Calculated properties

Calculations on ordered PuAs0.75P0.25 (Pm-3m, No. 221) with PET-OMat-S (machine-learned potential) yield a volume of 24.5 Å^3/atom. Calculations on Ni5Cu (P-6m2) with HSE06 (remark: doubtful) yield a volume of 11.5 Å^3/atom. With HSE06, we obtain for BeMnTe2 (I-42d) (remark: not the ground state) a volume of 27.1 Å^3/atom. With GGA-PBEsol, we obtain for ordered TiAuAl0.5Ga0.5 (P-4m2, No. 115) a volume of 18.2 Å^3/atom.